Simulation summary

Crystal	Symmetry	System	Theory	Remark	Result
Hf3Zr3Si2O16	C2	-	DFT-PBE	-	volume 10.9 Å³/atom
monoclinic Mn₁₁W₆B₅	C2/m	-	DFT-PBE	-	volume 11.2 Å³/atom
Cd3HgSTe3	Pm	-0.5% biaxial strain in the (100) plane	DFT-PBEsol	-	lattice constant a 7.350 Å; lattice constant b 4.444 Å; lattice constant c 7.690 Å; density 6.298 g/cm³; mean distance to the nearest neighbour 2.658 Å; shortest distance from S to its first shell of neighbours 2.517 Å
trigonal AlGaAsSb	P3m1	(0001)-plane biaxial strain: -1%	PET-MAD-S 1.6 (machine-learned potential)	-	energy relative to the unstrained cell 2.048 meV/atom; mean in-plane stress, positive in tension -1.277 GPa
tetragonal BiInOTe	P4/nmm	-	revTPSS	doubtful: it includes the strain energy of another functional's geometry	formation energy -0.56 eV/atom
MoNbS4	P-6m2	-1.2% biaxial strain in the (0001) plane	PBE+D3(BJ)	without LO-TO splitting	highest zone-center phonon 451 cm-1
PbSn	Pm-3m	-	rSCAN	doubtful: it includes the strain energy of another functional's geometry	energy relative to the P2/c structure 29.46 meV/atom
trigonal GaIn₂P₂Sb	P3m1	-	DFT-r2SCAN	-	calculated band gap 0.41 eV